When trigonal Ta2Ba4O9(11-20) surface (P321) is calculated with HSE06, as a correction to r2SCAN (remark: from the mean of two faces 0.3 eV apart; about 2.1 eV more on a face of like energy), the IP (HSE06, most stable facet) is 4.66 eV and the depth of the HSE06 conduction band minimum below the vacuum level is -1.04 eV.
When the (101) surface of K2GeSe3 (P-1) is calculated with HSE06, as a correction to r2SCAN+rVV10, the IP (HSE06, most stable facet) is 5.27 eV and the depth of the HSE06 conduction band minimum below the vacuum level is 2.57 eV.
When orthorhombic FeB2(1 0 0) surface (Pnma) is calculated with HSE06, as a correction to r2SCAN+rVV10 (remark: about 0.8 eV less on a face of like energy), the IP (HSE06, most stable facet) is 5.74 eV and the depth of the HSE06 conduction band minimum below the vacuum level is 4.57 eV.
When trigonal Dy2O2S(01-11) surface (P-3m1) is calculated with HSE06, as a correction to r2SCAN+rVV10 (remark: 4f levels left out), the IP (HSE06, most stable facet) is 6.03 eV and the depth of the HSE06 conduction band minimum below the vacuum level is 1.94 eV.